{"formula": "tetragonal double perovskite TaHoBa₂O₆", "xc": "PBEsol", "net moment [μB per atom]": 0.40}